{"compound": "beta-Si3N4", "space_group": "#176", "system": "complex formed by a P-on-Si substitution and a Ti-on-Si substitution, charge 0, spin 1/2, about C1 symmetry, nucleus: Si with 4 N at 1.67 to 1.74 Å, 2.98 Å from the atom with the most spin", "method": "PBEsol on HSE06 geometries", "integrated spin magnetization in the atom's Voronoi volume [electrons]": 0.007}
{"compound": "C-type Y2O3", "system": "Sb-on-Y substitution, charge -3, spin 1/2, on the Y site with 6 O at a mean 2.28 Å, about C2 symmetry, nucleus: Y with 6 O at 2.15 to 2.36 Å, 3.67 Å from the atom with the most spin, mean of 2 alike", "method": "r2SCAN on HSE06 geometries", "remark": "this charge is never the stable one", "integrated spin magnetization in the atom's Voronoi volume [electrons]": 0.005}